Computed values

compound; symmetry; system; experiment; functional; calculated band gap [eV]
BaGeAs2O8; C2/m; -; -; DFT-PBEsol; 3.02
Hf2TiO6; C2/m; -; -; DD-RSH-CAM; 6.31
orthorhombic NaTe; #55; -; -; DFT (LDA); 0.00
SrCa5P3At3; Cm; at 6 GPa; -; DFT-HSE06; 2.12
tetragonal FNS; #114; -; -; HSE06+D3(BJ); 4.91
ZnO; F-43m; +3.38% shear strain between [001] and [110]; unstrained ZnO (zinc blende, F-43m): band gap = 3.27 eV; HSE12; 2.84
CaO; -; +3% strain along the [110] axis, no transverse cell relaxation; unstrained CaO (Fm-3m): band gap = 6.9 eV (direct, optical); DFT-r2SCAN; 4.12
tetragonal As3GaP2Sb4; #119; -; -; DFT (LDA); 0.00
orthorhombic BrI5La2; #38; -; -; HSE06+D3(BJ); 2.55
hexagonal Ag2LaZn3; #191; -; -; M06-SX; 0.00
BaCdGa; P63/mmc; on the lattice of BaCdSn; -; DFT-PBEsol; 0.00
tetragonal As2CaCs2Mg; #115; -; -; vdW-DF3-opt1; 1.28